vdW-DF2 gives HBr on the bare copper (100) surface (molecularly adsorbed at 0.99 per nm²) (remark: the same calculation in r2SCAN+rVV10 missed its lab check; at best metastable, as a reacted form is lower in r2SCAN+rVV10) an E_slab+ads − E_slab − E_ads,free of -0.19 eV.
HSE06-D3//r2SCAN+rVV10 predicts that TiCl4 adsorbed on bare 4H-SiC(11-20) (coverage 0.93 per nm², intact) (remark: the same calculation in r2SCAN+rVV10 missed its lab check) has an E_slab+ads − E_slab − E_ads,free of -3.49 eV.